crystal	space group	system	method	remark	substitution energy [eV]
Cd4SSeTe2	Amm2	Br(Se) defect, substituted fraction x = 1/4	SevenNet-0 (machine-learned potential)	-	-0.42
Ti5Pt3	Cmmm	Zn(Pt) defect (next to 4 Pt and 8 Ti), substituted fraction x = 1/12	DFT-r2SCAN	-	1.32
CV2	P-3m1	Fe(V) defect, substituted fraction x = 1/18	r2SCAN+rVV10	-	1.77
Ga2SiS	I-42d	In(Ga) defect, substituted fraction x = 1/20	DFT (LDA)	doubtful: it includes the strain energy of another functional's geometry	0.30
HgBa2CuO4	P4/mmm	Au(Cu) defect, substituted fraction x = 1/4	r2SCAN+rVV10	doubtful: it includes the strain energy of another functional's geometry	1.85
NpCu2Ge2	I4/mmm	Ni(Cu) defect, substituted fraction x = 1/10	DFT-PBEsol	-	-0.48
Yb2CdS4	I4_1/amd	Bi(Cd) defect, substituted fraction x = 1/4	DFT-PBEsol	-	0.09
Ruddlesden-Popper Ba2ZrO4	-	Sr(Zr) defect, substituted fraction x = 1/5	DFT-PBEsol	doubtful	7.97
CaF2-type nickel disilicide	-	Ir(Si) defect, substituted fraction x = 1/16	SCAN	doubtful: it includes the strain energy of another functional's geometry	-0.10
Cd5ZnS4Te2	P3m1	P(Te) defect (site 2 of 2), substituted fraction x = 1/8	r2SCAN+rVV10	-	0.96
Cu3AsS2Se2	Fmm2	W(As) defect, substituted fraction x = 1/4	DFT-r2SCAN	-	-0.67
ScVAu4	P4/mmm	Ag(Au) defect (next to 5 Au, 4 Sc and 1 V), substituted fraction x = 1/16	DFT-r2SCAN	-	0.70